DFT results

formula, symmetry, system, theory, result
NiPdGeSi, Pm, +2% biaxial strain in the (100) plane, GGA-PBE, density of states within about 0.2 eV of the Fermi energy 0.288 states/eV per atom
trigonal Ge4Ru3Si, P3m1, -1.5% biaxial strain parallel to (0001), SCAN, density of states within about 0.2 eV of the Fermi energy 0.684 states/eV per atom
perovskite-type BGdRh3, -, under +1.5% shear between [110] and [001], GGA-PBEsol, density of states within about 0.2 eV of the Fermi energy 0.689 states/eV per atom; spin polarisation near the Fermi level 0.06 %; largest local spin magnetic moment μ_spin 6.806 μB; strain-induced change in total energy 0.719 meV atom⁻¹; shear component of the stress tensor 1.061 GPa
orthorhombic Sn, Imma, -3% biaxial strain parallel to (001), LDA, density of states within about 0.2 eV of the Fermi energy 0.422 states/eV per atom; mean Fermi velocity ⟨v_F⟩ 13.20 10⁵ m/s
trigonal Re2SeTe3, P3m1, -, rev-vdW-DF2, density of states within about 0.2 eV of the Fermi energy 0.939 states/eV per atom; spin polarisation near the Fermi level 11.90 %
orthorhombic CuPdSn8, C222, keeping the PdAuSn8 lattice, revPBE, density of states within about 0.2 eV of the Fermi energy 0.438 states/eV per atom
cubic AgBr6K2W, Fm-3m, pressure: 2 GPa, GGA-PBEsol, density of states within about 0.2 eV of the Fermi energy 1.093 states/eV per atom
orthorhombic MoO6Re, Pmm2, under uniaxial strain of -4.5% in the [010] direction, GGA-PBEsol, density of states within about 0.2 eV of the Fermi energy 0.168 states/eV per atom; uniaxial stress (tension positive) -18.64 GPa